The reaction Hf(NMe2)* + F* + HNMe2(g) → Hf(NMe2)2* + HF(g) at a top Hf atom (originally bonded to 6 F; already out on the surface, 6.3 Å from its lattice site) on fluorinated m-HfO2(-111), F areal density 18.3 × 10¹⁴ cm⁻² (in a rebuilt form of the surface, 1.31 nm² cell) was studied in RPBE//r²SCAN+rVV10 (remark: not checked against measurements; includes a rearrangement of the surface; the surface has many rebuilt forms, and lower ones may exist; the surface is metastable, as it has a lower form), where its reaction energy for uptake of the ligand equals 1.43 eV.

Within HSE06-D3(BJ)//r²SCAN+rVV10, the reaction GaBr* + Cl* + HBr(g) → GaBr2* + HCl(g) at a top Ga atom (originally bonded to 3 N and 2 Cl) on Cl-covered GaN(0001) having three Cl atoms for each four uppermost Ga (1.05 nm² cell) (remark: not checked against measurements; the polar slab has an unscreened field) is found to have a reaction energy for uptake of the ligand of -0.15 eV.

The reaction Hf(OCH3)3* + F* + CH3OH(g) → Hf(OCH3)4* + HF(g) at the added Hf atom (originally bonded to 6 F) on HfF4(100) slab with one more HfF4 unit (1.52 nm² cell) was studied in ωB97M-V//r²SCAN+rVV10 (remark: not checked against measurements), where its reaction energy for uptake of the ligand equals 0.28 eV.

The reaction Al(CH3COO)2* + F* + CH3COOH(g) → Al(CH3COO)3* + HF(g) at a top Al atom (originally bonded to 5 F) on α-AlF3(01-12) at its fivefold site (1.92 nm² cell) was studied in RPBE//r²SCAN+rVV10 (remark: not checked against measurements; a state may be metastable), where its reaction energy for uptake of the ligand equals 1.59 eV.

Within HSE06-D3(BJ)//r²SCAN+rVV10, the reaction La* + Cl* + H(Me2amd)(g) → La(Me2amd)* + HCl(g) (Me2amd = N,N'-dimethylacetamidinate) at a top La atom (originally bonded to 8 Cl) on LaCl3(10-10) (1.96 nm² cell) (remark: not checked against measurements) is found to have a reaction energy for uptake of the ligand of 0.52 eV.

The reaction Ga(acac)* + F* + Hacac(g) → Ga(acac)2* + HF(g) at a top Ga atom (originally bonded to 6 F) on six-coordinated surface site of GaF3(01-12) (2.01 nm² cell) was studied in RPBE//r²SCAN+rVV10 (remark: not checked against measurements; a state may be metastable), where its reaction energy for uptake of the ligand equals 1.35 eV.